Simulation summary

When KInSe2 [I4/mcm, tetragonal] is calculated with r2SCAN+rVV10, the energy change ΔE on giving off solid Se is 1.54 eV per atom and the relative mass loss Δm/m0 for the first Se removal step is 25.3 %.